Computed values

With vdW-DF2, we obtain for the Mg_Al defect (site 2 of 4) in monoclinic Al7P3As4 (No. 5) (1 out of 14) (remark: doubtful: it includes the strain energy of another functional's geometry) an energy of substitution of 1.07 eV.